First-principles data

C12H10O2PbS2 (102) surface (space group P21/c, no. 14), outermost layer H, subsurface 2 H by r²SCAN+rVV10 => change in distance of the outermost H atoms from the slab midplane on relaxation 0.10 Å
BaCaAg (100) surface (space group P21/c, no. 14), outermost layer Ba, subsurface Ag by r²SCAN => change in distance of the outermost Ba atoms from the slab midplane on relaxation 0.10 Å
Pt2ZrAl (10-10) surface (space group P63/mmc, no. 194), outermost layer half a plane of Al, subsurface Pt2Zr by r²SCAN => change in distance of the outermost Al atoms from the slab midplane on relaxation -0.13 Å
CdIn2SiAs4 (001) surface (space group I-42m, no. 121), outermost layer half a plane of In, subsurface 2 As by r²SCAN+rVV10 => change in distance of the outermost In atoms from the slab midplane on relaxation -1.23 Å
ZnBeTe2 (110) surface (space group Pmn21, no. 31), outermost layer ZnBeTe2, subsurface ZnBeTe2 by r²SCAN+rVV10 => change in distance of the outermost Zn atoms from the slab midplane on relaxation -0.48 Å, change in distance of the outermost Be atoms from the slab midplane on relaxation -0.70 Å
CoAl3 (100) surface (space group Pnma, no. 62), outermost layer Al, subsurface Co by r²SCAN => change in distance of the outermost Al atoms from the slab midplane on relaxation -0.21 Å
NbVF6 (101) surface (space group P-1, no. 2), outermost layer half a plane of F, subsurface F by r²SCAN+U => change in distance of the outermost F atoms from the slab midplane on relaxation -0.12 Å
vacancy-ordered double perovskite Cs2TeCl6 (331) surface, outermost layer 2 Cl (out of CsCl3), subsurface CsCl (out of CsCl3) and Te by r²SCAN+rVV10 => change in distance of the outermost Cl atoms from the slab midplane on relaxation -0.01 Å
Mg4Se3S (space group Pmn21), (010) surface, ending in Mg2SeS over Mg2Se2 by r²SCAN+rVV10 => change in distance of the outermost Mg atoms from the slab midplane on relaxation -0.50 Å, change in distance of the outermost S atoms from the slab midplane on relaxation 0.06 Å, change in distance of the outermost Se atoms from the slab midplane on relaxation 0.21 Å
U2O2Te (001) surface (space group I4/mmm, no. 139), outermost layer half a plane of Te, subsurface U by r²SCAN => change in distance of the outermost Te atoms from the slab midplane on relaxation -0.21 Å
Ca2SnSe3 (103) surface (space group Immm, no. 71), outermost layer Ca2SnSe3, subsurface Ca2SnSe3 by r²SCAN+rVV10 => change in distance of the outermost Se atoms from the slab midplane on relaxation 0.00 Å, change in distance of the outermost Ca atoms from the slab midplane on relaxation -0.09 Å, change in distance of the outermost Sn atoms from the slab midplane on relaxation -0.12 Å
groatite (NaCaMn2(HPO4)2(PO4)), (10-1) surface, outermost layer O (out of MnPO2), subsurface O, MnPO (out of MnPO2) and O by r²SCAN+U => change in distance of the outermost O atoms from the slab midplane on relaxation -0.27 Å
YHfRh2 (space group P4/mmm), (001) surface, ending in half a plane of Y over Rh by r²SCAN => change in distance of the outermost Y atoms from the slab midplane on relaxation -0.34 Å
Ba5Bi3 (space group P63/mcm), (10-11) surface, ending in half a plane of Ba over Bi, Ba, BaBi, Ba, Bi, 2 Ba and Bi by r²SCAN+rVV10 => change in distance of the outermost Ba atoms from the slab midplane on relaxation -0.49 Å
RbHgSbSe3 (010) surface (space group P21/c, no. 14), outermost layer half a plane of Sb, subsurface 2 Se by r²SCAN+rVV10 => change in distance of the outermost Sb atoms from the slab midplane on relaxation -0.59 Å
CaSn (001) surface (space group Cmcm, no. 63), outermost layer half a plane of CaSn, subsurface CaSn by r²SCAN => change in distance of the outermost Ca atoms from the slab midplane on relaxation -0.07 Å, change in distance of the outermost Sn atoms from the slab midplane on relaxation 0.10 Å
Mg8Rh2Pd (112) surface (space group C2/m, no. 12), outermost layer Mg, subsurface Mg6Rh2Pd by r²SCAN => change in distance of the outermost Mg atoms from the slab midplane on relaxation -0.18 Å
SrPtAuSn2 (101) surface (space group P4/nmm, no. 129), outermost layer half a plane of Sr, subsurface AuSn by r²SCAN => change in distance of the outermost Sr atoms from the slab midplane on relaxation -0.39 Å
TbPdGa2 (space group Cmcm), (110) surface, ending in 2 Ga over Pd by r²SCAN => change in distance of the outermost Ga atoms from the slab midplane on relaxation -0.17 Å
NiP2O6 (001) surface (space group C2/c, no. 15), outermost layer half a plane of O, subsurface half a plane of Ni, P, O, half a plane of O and O by r²SCAN+U => change in distance of the outermost O atoms from the slab midplane on relaxation -0.02 Å
Li3Pd (space group Fm-3m), (110) surface, ending in Li3Pd over Li3Pd by r²SCAN => change in distance of the outermost Pd atoms from the slab midplane on relaxation -0.29 Å
Tl5Te2Cl (space group I4/mcm), (110) surface, ending in half a plane of Tl4Te2 over 2 Tl by r²SCAN+rVV10 => change in distance of the outermost Tl atoms from the slab midplane on relaxation -0.53 Å, change in distance of the outermost Te atoms from the slab midplane on relaxation -0.14 Å
AgCuPSe4 (100) surface (space group I-4, no. 82), outermost layer Se, subsurface Se and AgCuP by r²SCAN+rVV10 => change in distance of the outermost Se atoms from the slab midplane on relaxation -0.34 Å
SrSnSiS4 (10-1) surface (space group P21/m, no. 11), outermost layer Sr, subsurface S by r²SCAN => change in distance of the outermost Sr atoms from the slab midplane on relaxation -0.30 Å
NbIrSi (100) surface (space group Pnma, no. 62), outermost layer Nb, subsurface Ir by r²SCAN => change in distance of the outermost Nb atoms from the slab midplane on relaxation -0.28 Å
Mg3MnO2(BO3)2 (100) surface (space group C2/m, no. 12), outermost layer O, subsurface Mg, O and B by r²SCAN+U => change in distance of the outermost O atoms from the slab midplane on relaxation -0.05 Å
BaLa2Te4 (001) surface (space group Cmcm, no. 63), outermost layer half a plane of BaTe, subsurface Te by r²SCAN+rVV10 => change in distance of the outermost Te atoms from the slab midplane on relaxation 0.14 Å, change in distance of the outermost Ba atoms from the slab midplane on relaxation -0.62 Å
A15 Mo3Pt (space group Pm-3n), (111) surface, ending in half a plane of Pt over 3 Mo by r²SCAN => change in distance of the outermost Pt atoms from the slab midplane on relaxation -0.22 Å
NiCu2Zn (111) surface (space group P4/mmm, no. 123), outermost layer NiCu2Zn, subsurface NiCu2Zn by r²SCAN => change in distance of the outermost Ni atoms from the slab midplane on relaxation -0.12 Å, change in distance of the outermost Cu atoms from the slab midplane on relaxation -0.02 Å, change in distance of the outermost Zn atoms from the slab midplane on relaxation 0.08 Å
Sr5W3O14 (space group Cc), (001) surface, ending in Sr over Sr and O by r²SCAN => change in distance of the outermost Sr atoms from the slab midplane on relaxation -0.53 Å
Cu3Si (112) surface (space group I4/mmm, no. 139), outermost layer Cu3Si, subsurface Cu3Si by r²SCAN => change in distance of the outermost Cu atoms from the slab midplane on relaxation 0.03 Å, change in distance of the outermost Si atoms from the slab midplane on relaxation 0.04 Å
Ge(SO3)2 (10-1) surface (space group P21/c, no. 14), outermost layer O, subsurface O and O by r²SCAN => change in distance of the outermost O atoms from the slab midplane on relaxation -0.74 Å